Calculated properties

With r2SCAN meta-GGA, we obtain for NaLiHfO3 in C2/c a formation energy per atom of -2.9 eV/atom.